{"formula": "In2GaAlN4", "sg": "Amm2", "case": "-0.5% uniaxial strain along [100]", "xc": "GFN1-xTB (tight binding)", "mean atomic volume [Å³/atom]": 14.7}